DFT results

PET-MAD-S 1.6 (machine-learned potential) gives the (010) surface of K2BF6 (Cm) (10.4 Å film) a surface energy of 0.2 J/m^2.

PBEsol+DMFT predicts that a slab model of the (0001) surface of Pt3Au2 (roughly 12 Å in thickness, a {111} face of the cubic parent, outermost platinum substituted with palladium) has a computed band gap Eg of 0.0 eV.

PET-MAD-S 1.6 (machine-learned potential) gives triclinic LiPb5Cd2Te8 (No. 1) (two solute atoms near each other) a defect pairing energy (negative when pairing is favourable) of 0.405 eV.

PBEsol+D3(BJ) gives the (110) surface of cubic Ca2Sn (No. 225) (10.6-Å-thick slab) an E_vac − E_VBM of 2.9 eV.

DFT-r2SCAN gives Pt substituting for Pd (site 4 of 4) in tetragonal Sc2Pd9Te (No. 123) (with 2.78% platinum) a unit-cell parameter a of 3.986 Å, a unit cell dimension c of 12.10 Å, an average bond length at the dopant site (12 nearest neighbors) of 2.843 Å and a per-atom volume change ΔV/V0 of 0.068 %.

r2SCAN+D3(BJ)-ATM predicts that Cu substituting for Nb in anti-NiAs-type NbN (1/18 substitution) has an average DOS within approximately ±0.4 eV of the Fermi level of 0.237 states/eV per atom.

DFT-HSE06 predicts that the (100) surface of matlockite-type BaFI (No. 129) (11.5-Å-thick slab) has a computed band gap Eg of 4.5 eV.

DFT-HSE06 gives the (11-20) surface of trigonal YTlGeBr6 (No. 149) (14.4-Å-thick slab) a computed lowest direct bandgap of 4.271 eV.

DFT-HSE06 gives Sb substituting for S in chalcopyrite AgAlS2 (1/16 substitution) a computed largest gap near EF of 1.050 eV, a computed energy of the lowest unoccupied state relative to the highest occupied state of 0.860 eV, a total spin magnetic moment of the cell of 1 μB and a maximum atom-resolved spin moment of 0.422 μB. In the lab, undoped AgAlS2 (chalcopyrite, I-42d) shows a band gap of 3.13 eV.

SevenNet-l3i5 (machine-learned potential) gives a neutral As vacancy (site 1 of 2) in Sn4As3S (Cmmm) (32-atom cell, from the pure elements) a ΔEf of 0.3 eV.

PBEsol+D3 predicts that N substituting for S in trigonal Na2CdSTe (No. 156) (with 16.7% nitrogen) has a total spin magnetic moment of the cell of 1 μB and a maximum atom-resolved spin moment of 0.792 μB.

DFT-r2SCAN gives tetragonal HfTa5Ag2 (No. 115) a calculated density of 14.87 g cm⁻³, an average nearest-neighbor distance ⟨dNN⟩ of 2.694 Å, a unit-cell parameter a of 5.237 Å, a unit cell dimension c of 5.290 Å, a mean Ta–neighbor distance (14 nearest neighbors) of 3.053 Å and a mean Hf–neighbor distance (14 nearest neighbors) of 3.064 Å.